Computed values

gas-phase dissociative ionization e⁻ + Sn(tBu)(NMe2) → Sn(NMe2) + tBu⁺ + 2 e⁻; ωB97M-V//ωB97X-D3(BJ) (remark: not checked against measurements); thermochemical onset at 0 K: 8.52 eV